Simulation summary

Calculations on TiMo₂RuCN [Imm2, orthorhombic] (1 + 1 superlattice) with PBE yield a near-Fermi-level density of states (DOS, window half-width ≈ 0.4 eV) of 0.558 states/eV per atom. With Stillinger-Weber (force field), we obtain for Zn₂SeS [Cm, monoclinic] a V/N of 21.4 Å³/atom.